Simulation summary

r2SCAN + T-matrix and Boltzmann transport gives interstitial P in beta-Si3N4 [P63/m] (charge +2, 1 unpaired electron, no free-carrier scattering, 1e20 defects/cm³) (remark: this method missed its lab check on dopants that give free carriers; the defect's scattering is probably a little low; leaves out scattering by the defect's spin or reorientation; this method makes the pure crystal's conductivity far too high) an average inverse phonon lifetime due to defects at 2 THz of 1.2 ns⁻¹, an average inverse phonon lifetime due to defects at 3 THz of 18 ns⁻¹, an average inverse phonon lifetime due to defects at 4 THz of 110 ns⁻¹, an average inverse phonon lifetime due to defects at 6 THz of 77 ns⁻¹, an average inverse phonon lifetime due to defects at 8 THz of 110 ns⁻¹ and an average inverse phonon lifetime due to defects at 12 THz of 96 ns⁻¹. r2SCAN predicts that an H atom (neighbours Ga at 1.57 Å (which has 3 O), Ga at 1.99 Å (4 O); nearest O at 2.46 and 2.49 Å) at an O vacancy with one H 2.4 Å away (charge 0; as H on metal; the missing O was bonded to 1 In and 2 Ga; the metals nearest to the vacant site are In at 1.8 Å, In at 2.4 Å, Ga at 2.6 Å, Zn at 3.0 Å and Ga at 3.5 Å) in amorphous InGaZnO_x (In/Ga/Zn molar ratio 2/1/1) (remark: not checked against measurements; a learned potential made the glass; this form is never the stable one in HSE06) has an isotropic hyperfine constant A_iso of ¹H of 44.5 MHz, a principal hyperfine parameter Aii of ¹H (smallest in magnitude) of 40.7 MHz, a principal ¹H hyperfine coupling constant of intermediate magnitude of 42.1 MHz and a ¹H hyperfine coupling tensor principal component (largest in magnitude) of 50.5 MHz. PBE0-D3(BJ) on r2SCAN+rVV10 geometries gives the reaction Si-O + HCl → Si-Cl + H-O of one molecule with one Si-O bond in densified amorphous SiO2 (at one 1.62 Å bond picked as typical, with the attacked Si bonded to 4 O, and the leaving O to 2 Si at an angle of 139° to the bond) (remark: the same calculation in r2SCAN+rVV10 missed its lab check on reaction energies; the glass is a bond-switching model; the attacked bond doesn't fully break) an energy of reaction from the separated gas molecule and glass, negative when energetically favored of 1.90 eV. r2SCAN predicts that an O atom (bonded to 2 In and 1 Ga; 3.04 Å from the defect) at an O vacancy holding two H (charge +2; as one H on metal and a hydroxyl; the missing O was bonded to 2 In and 1 Ga; nearest metals Ga at 1.9 Å, In at 2.7 Å, Ga at 3.0 Å, Ga at 3.2 Å and In at 3.4 Å) in amorphous In-Ga-O with In:Ga = 1:2 (remark: not checked against measurements; a learned potential made the glass; without the cell's charged background, about 0.2 eV higher per unit of positive charge; with the core hole its sign may differ) has an initial-state chemical shift of the O 1s binding energy from its mean in the defect-free film of 0.15 eV and a ΔEB(O 1s, initial state) with respect to the same site in the defect-free cell of 0.19 eV. PBE0-D3(BJ) on r2SCAN+rVV10 geometries gives the reaction Si-N + HCl → Si-Cl + H-N of one molecule with one Si-N bond in amorphous Si52N56H16 (a model of Si-rich SiN:H at 13 at.% H concentration) (at one 1.76 Å bond picked for a low product, with the attacked Si bonded to 1 H, 2 N and 1 Si, and the leaving N to 3 Si at angles of 119° and 125° to the bond) (remark: the same calculation in r2SCAN+rVV10 missed its lab check on reaction energies; the glass is a bond-switching model) an energy of reaction from the separated gas molecule and glass, negative when energetically favored of -1.14 eV. r2SCAN predicts that a Zn atom (bonded to 4 O; 3.39 Å from the defect) at an O vacancy holding one H (charge +1; as H on metal; the missing O was bonded to 1 In, 1 Ga and 2 Zn; nearest metals Zn at 1.9 Å, Zn at 2.0 Å, Ga at 2.4 Å, In at 2.4 Å and Zn at 2.9 Å) in amorphous InGaZnO_x (In/Ga/Zn molar ratio 1/3/6) (remark: not checked against measurements; a learned potential made the glass; without the cell's charged background, about 0.2 eV higher per unit of positive charge; with the core hole its sign may differ) has an initial-state chemical shift of the Zn 1s binding energy from its mean in the defect-free film of -0.01 eV and a ΔEB(Zn 1s, initial state) with respect to the same site in the defect-free cell of 0.25 eV. HSE06 (partly with r2SCAN force constants) + T-matrix and Boltzmann transport gives the Fe interstitial (Fe_i) in wurtzite gallium nitride (charge +2, 4 unpaired electrons, no free-carrier scattering, 1e20 defects/cm³) (remark: the same calculation in r2SCAN missed its lab check on dopants that give free carriers; the defect's scattering is probably a little low; leaves out scattering by the defect's spin or reorientation; the force constants are rough) a lattice thermal conductivity perpendicular to the c axis at room temperature of 91.2 W/m-K and a lattice thermal conductivity along the c axis at room temperature of 86.8 W/m-K. r2SCAN gives B on Al's site next to Mg on Al's site in wurtzite AlN [P63mc] (charge +1, Cs symmetry, atom: the defect's B, with 3 N as neighbours) an on-site force constant along the stiffest axis (all other atoms fixed) of 31.9 eV/Å², an on-site force constant along the intermediate principal axis (all other atoms fixed) of 25.3 eV/Å² and an on-site force constant along the softest direction (all other atoms fixed) of 17.1 eV/Å². LAK ΔSCF on r2SCAN geometries predicts that a Zn atom (neighbours O at 1.89, 1.94 and 2.07 Å; H at 1.66 Å; nearest metal Zn at 2.73 Å; 1.66 Å from the defect) at an O vacancy holding one H (charge +1; as H on metal; the missing O was bonded to 4 Zn; nearest metals Zn at 1.9 Å, Zn at 2.0 Å, Zn at 2.0 Å, Zn at 2.4 Å and Zn at 3.1 Å) in amorphous Ga-Zn-O with Ga:Zn = 1:5 (remark: not checked against measurements; a learned potential made the glass; without the cell's charged background, about 0.2 eV higher per unit of positive charge) has a Zn 2p BE shift vs. mean Zn BE of the defect-free film of 0.35 eV. r2SCAN gives one excess P atom in titanium disilicide [Fddd] (having taken the site of one Si, which it pushed off, with a the shortest axis and c the longest) (remark: not checked against measurements; a lower pair with a displaced host atom isn't counted; a host atom left its site as it relaxed; probably only metastable against splitting into two defects) an E_f − E_f,min for P sites, Ti-rich limit bounded by zero native defect formation energy of 3.32 eV, an E_f − E_f,min for P sites, Si-rich limit bounded by zero native defect formation energy of 1.49 eV and a formation energy relative to the most stable P site, at the midpoint of the chemical potential range of 2.41 eV. HSE06 gives an O atom occupying a P lattice site paired with an O atom occupying a P lattice site (O_P–O_P) in zincblende indium phosphide [F-43m] (charge +1, spin 1/2, about Cs symmetry, nucleus: O with 3 In at 2.21 Å, part of the defect, 3.05 Å from the atom with the most spin) (remark: this charge is never the stable one) a ¹⁷O isotropic hyperfine coupling constant of -48.1 MHz, an anisotropic ¹⁷O hyperfine coupling constant b (A∥ = a + 2b) of -5.41 MHz, an e²qQ/h for ¹⁷O of 5.17 MHz, a η of 0.00, a N↑ − N↓ in the atom's Voronoi cell of 0.056 electrons and an integrated s spin density inside the atomic PAW sphere of 0.006 electrons. transition-state theory with Eckart tunneling on r2SCAN-D4//ωB97X-D3(BJ) gives the abstraction Ta(CH3)3Cl2(g) + CF3(g) → Ta(CH2)(CH3)2Cl2(g) + CHF3(g) (remark: not checked against measurements) a log₁₀[k∞(100 °C)/(cm³ molec⁻¹ s⁻¹)] of -15.4, a log₁₀[k∞(200 °C)/(cm³ molec⁻¹ s⁻¹)] of -15.1, a log₁₀[k∞(300 °C)/(cm³ molec⁻¹ s⁻¹)] of -14.9 and a log₁₀[k∞(400 °C)/(cm³ molec⁻¹ s⁻¹)] of -14.7. PBEsol on r2SCAN+rVV10 geometries predicts that a short-circuited Pt(001)/PbTiO3(001)/Pt(001) capacitor with a tetragonal P4mm film (17 cation planes thick, ending in TiO2, fcc Pt strained to fit the film, abrupt single-domain model, with Al in place of all the outermost cations at its top interface, polarized toward the top interface) (remark: the same calculation in HSE06 missed its lab check; carriers spilled into the film in r2SCAN+rVV10, so barriers and fields reflect a pinned band edge, not the interface) has an electron barrier height for polarization directed away from the interface of 0.60 eV, an n-type Schottky barrier with polarisation pointing towards the interface of -0.16 eV, a φBp at the interface where P points from the electrode into the film of 1.06 eV and a hole barrier height for polarization directed toward the interface of 1.82 eV. r2SCAN-D4//ωB97X-D3(BJ) predicts that the gas-phase dissociative electron attachment e⁻ + WO2(NEt2)2 → WO2(NEt2)⁻ + NEt2 (remark: not checked against measurements) has a 0 K thermochemical threshold energy of 2.18 eV. r2SCAN+rVV10//rev-vdW-DF2 predicts that SiHCl2* on Si-terminated tetragonal MoSi2(112) with Br* preadsorbed at 6.5 nm⁻² (1.24 nm² cell) (remark: the same calculation in rev-vdW-DF2 missed its lab check on clean surfaces; the surface itself rearranges; the layer rearranges into a higher form than its reference, and a lower one may exist; the layer has a lower arrangement that the search missed) has a formation energy relative to HCl(g), SiH4(g) and H2(g) of -1.88 eV. HSE06 on r2SCAN geometries gives an O atom (bonded to 3 Ga; 2.83 Å from the defect) at an O vacancy with one H 2.9 Å away (charge -1; as H on metal; the missing O was bonded to 4 Ga; the metals nearest to the vacant site are Ga at 1.4 Å, Ga at 1.5 Å, Ga at 2.4 Å, Ga at 3.5 Å and Ga at 3.8 Å) in amorphous In-Ga-O with In:Ga = 1:5 (remark: such values missed their lab check; a learned potential made the glass; metals trap two of the electrons, and in HSE06 such forms are almost never as stable as charge +1) an electric quadrupole coupling constant C_Q of the O-17 nucleus of 5.68 MHz. TASK on r2SCAN geometries predicts that heavily antimony-doped ZnTe (F-43m, 1.1×10²¹ dopant atoms/cm³ on 6.25% of the tellurium sites) (periodic array of neutral dopants, at the undoped r2SCAN+rVV10 lattice, no spin-orbit coupling) (remark: not checked against measurements) has a shift caused by doping in the lowest of the levels split from the top of the valence band of -0.576 eV, a spectral weight (SW) of the lowest of the levels split from the top of the valence band of 13 %, a ΔE on doping of the 2nd-lowest split VBM level of 0.269 eV and a VBM spectral weight (second split component from the bottom) of 86 %. HSE06 predicts that a Rh atom occupying a Ge lattice site (Rh_Ge) in rutile germanium dioxide (charge +1, spin 1, about D2h symmetry, nucleus: O with 3 Ge at 1.88 to 1.90 Å, 3.92 Å from the atom with the most spin, mean of 8 alike) has a ¹⁷O isotropic hyperfine coupling constant of -0.53 MHz, an anisotropic ¹⁷O hyperfine coupling constant b (A∥ = a + 2b) of -0.66 MHz, an e²qQ/h for ¹⁷O of 7.97 MHz, a η of 0.12, a N↑ − N↓ in the atom's Voronoi cell of 0.005 electrons and a Np↑ − Np↓ in the atom's PAW sphere of 0.005 electrons. r2SCAN ΔSCF on r2SCAN+rVV10 geometries gives a surface Ti atom (bonded to 5 N, and to F of the adsorbate; 0.1 Å below the adsorbate-free surface's top heavy atom) beside intact adsorbed CF3 on bare TiN(100) surface (coverage 0.86 per nm²) (remark: its lab check passed, but had no case like this; its calibration, in a metal, may not carry over) a Ti 2p3/2 core-level binding energy relative to EF (calibrated against one experimental peak) of 454.98 eV. r2SCAN gives substitutionally Si-doped InAlP2 (P-4m2, 3.12% of P sites, 6.8×10²⁰ cm⁻³) (ordered alloy, periodic array of neutral dopants, at the undoped r2SCAN lattice, no spin-orbit coupling) (remark: not checked against measurements; its carriers are neither clearly free nor bound) a magnetic moment per impurity atom of 0.96 Bohr magnetons, a local spin moment m_Si of 0.13 Bohr magnetons and a local magnetic moment on the neighbors of Si of 0.10 Bohr magnetons. PBEsol predicts that the band of the symmetric Si-C stretch of CH3 bonded to Mo and Si (one mode per cell) at the reacting site after the step SiMe3(NMe2) → SiMe3* + NMe2* on bare molybdenum (110) substrate (1.1 nm² cell) (remark: not checked against measurements; the product may have lower forms) has an infrared band strength per cell for out-of-plane polarisation of 2.6 km/mol. ωB97M-V/SMD//B3LYP-D4 gives the aqueous-phase oxidation of SiH(SiH3)2-SiH3 (a model cluster for silicon) by HO2⁻ at the Si-Si bond (1 further explicit water, etchant at 1 mol/L, multistep oxidation) (remark: this method missed its lab check; with so few waters the separated reactants lie too high, so the etchant seems too reactive) an electronic energy of the pre-reaction complex with respect to the separated reactants of -26.4 kJ/mol, an electronic energy change from the separated reactants to the first transition state (forming the Si-O bond) of -28.9 kJ/mol, a ΔE_elec(IM), bond not yet cleaved, referenced to separated reactants of -49.5 kJ/mol, an electronic energy of the second transition state relative to the separated reactants (Si-O forms, Si-Si breaks and O-O breaks) of -20.5 kJ/mol and an electronic energy change from the isolated reactants to the product complex of -541.9 kJ/mol. PBE0-D3(BJ)/SMD//B3LYP-D4 gives the aqueous-phase oxidation of SiH(SiH3)(OH)-SiH3 (a model cluster for silicon) by ClO⁻ at the Si-Si bond (3 further explicit waters, etchant at 1 mol/L, one-step oxidation) (remark: this method missed its lab check; the change with temperature is unreliable; only the oxidant's O transfer was searched, and its Cl transfer may be much faster) a decadic logarithm of the Eyring–Polanyi rate per bond in s⁻¹ at 80 °C with etchant at 1 mol dm⁻³ of 5.0. LAK with a full core hole on r2SCAN geometries gives an O atom (neighbours Zn at 2.01 Å (which has 4 O), In at 2.11 Å (5 O), In at 2.20 Å (5 O), In at 2.32 Å (4 O); 3.29 Å from the defect) at an O vacancy (charge 0; the missing O was bonded to 3 In; nearest metals In at 1.4 Å, In at 2.1 Å, In at 2.4 Å, In at 3.3 Å and In at 3.3 Å) in amorphous In-Zn-O with In:Zn = 2:1 (1 eV broadening, energy scale calibrated to ZnO's measured peak) (remark: such values missed their lab check; a learned potential made the glass) a X-ray absorption onset E_onset at the O K edge (0.25 Mb criterion) of 531.54 eV, a centroid energy of the O K-edge absorption spectrum between 528 and 548 eV of 538.02 eV, an E_peak (O K-edge XAS, peak 1 of 2) of 533.0 eV and an O K-edge absorption peak energy (2nd of 2 peaks) of 535.1 eV.